| formula | space group | system | theory | remark | result |
|---|---|---|---|---|---|
| Ga$_{2}$SbSe$_{4}$ | P4/nnc | vacant Se site (VSe) | HSE06 | - | (2+/0) charge transition level above the VBM 0.97 eV; (2+/0) charge transition level below the CBM 1.51 eV; (0/2-) charge transition level above the VBM 1.52 eV; (0/2-) charge transition level below the CBM 0.96 eV; (2-/3-) charge transition level above the VBM 2.01 eV; (2-/3-) charge transition level below the CBM 0.47 eV |
| α-Ge$_{3}$N$_{4}$ | - | Ga on the Ge site (GaGe), 6c site (0.09, 0.83, 0.3) | HSE06 | further charges may be stable | acceptor ionization energy (0/-) 0.80 eV; (0/-) charge transition level below the CBM 3.00 eV |
| 4H-SiC | - | C–S defect pair (C$_\text{i}$–S$_\text{C}$) | HSE06 | S_C–C_i(+3) is lower with its parts further apart; the host may rearrange around S_C–C_i(+3); S_C–C_i(+2) is lower with its parts further apart | (3+/2+) charge transition level above the VBM 0.51 eV; (3+/2+) charge transition level below the CBM 2.63 eV |
| Ag$_{2}$TeS$_{3}$ | Cc | Cl on the S site (ClS), 4a site at (0.26, 0.46, 0.68) | HSE06 | - | (+/0) charge transition level above the VBM 1.16 eV; donor ionization energy (+/0) 1.11 eV; acceptor ionization energy (0/-) 1.22 eV; (0/-) charge transition level below the CBM 1.05 eV |
| Zn4P6N12S | I-43m | interstitial H | HSE06 | - | (+/-) charge transition level above the VBM 3.80 eV; (+/-) charge transition level below the CBM 2.03 eV |
| rhombohedral Bi2Te3 | R-3m | Bi on Te's site, site 6c at 0 0 0.21 | r2SCAN+rVV10 with HSE06 band edges | - | acceptor ionization energy (0/-) 0.00 eV; (0/-) charge transition level below the CBM 0.85 eV |
| CdInPS | R3m | Mg on the In site (MgIn) | HSE06 | - | acceptor ionization energy (0/-) 0.06 eV; (0/-) charge transition level below the CBM 1.52 eV |
| Bi$_{3}$SbO$_{7}$ | P-1 | Sb-on-Bi antisite defect (SbBi), 2i site at (0.26, 0.5, 0.88) | HSE06 | further charges may be stable | (2+/0) charge transition level above the VBM 1.16 eV; (2+/0) charge transition level below the CBM 2.37 eV |
| Cu$_{2}$CdGeSe$_{2}$S$_{2}$ | Fmm2 | Li on the Cd site (LiCd) | r2SCAN with HSE06 band edges | - | acceptor ionization energy (0/-) 0.05 eV; (0/-) charge transition level below the CBM 1.17 eV |
| CaGeO3 perovskite | Pnma | Li on Ca's site | r2SCAN with HSE06 band edges | - | acceptor ionization energy (0/-) 0.91 eV; (0/-) charge transition level below the CBM 2.98 eV |
| chalcopyrite ZnSiP$_{2}$ | - | vacant Zn site (VZn) | HSE06 | - | (-/2-) charge transition level above the VBM 0.75 eV; (-/2-) charge transition level below the CBM 1.24 eV |
| Ta$_{9}$VO$_{25}$ | I-4 | vacant O site (Va$_\text{O}$), 8g (0.18, 0.78, 0.01) | HSE06 | further charges may be stable | (2+/+) charge transition level above the VBM 3.04 eV; (2+/+) charge transition level below the CBM 1.01 eV |
| α-Li$_{3}$BO$_{3}$ | - | vacant O site (VO), atomic position 4e: 0.47, 0.14, 0.4 | r2SCAN with HSE06 band edges | - | (-/2-) charge transition level above the VBM 6.92 eV; (-/2-) charge transition level below the CBM 0.35 eV |
| InAl$_{2}$Sb$_{3}$ | Cc | Mg on the In site (MgIn) | HSE06 | - | acceptor ionization energy (0/-) 0.03 eV; (0/-) charge transition level below the CBM 1.59 eV |
| BaMo$_{3}$O$_{10}$ | P2$_{1}$/c | N on the O site (NO), atomic position 4e: 0.37, 0.12, 0.11 | r2SCAN with HSE06 band edges | - | (3+/2+) charge transition level above the VBM 1.88 eV; (3+/2+) charge transition level below the CBM 1.89 eV |
| Nb$_{2}$S$_{9}$ | P-1 | vacant Nb site (VNb), 2i site at (0.41, 0.4, 0.36) | HSE06 | further charges may be stable; From another starting structure this defect rearranged the whole cell, so a lower form exists, its energies are upper limits, and its levels may be wrong | acceptor ionization energy (0/-) 0.62 eV; (0/-) charge transition level below the CBM 1.43 eV; (-/2-) charge transition level above the VBM 1.61 eV; (-/2-) charge transition level below the CBM 0.43 eV |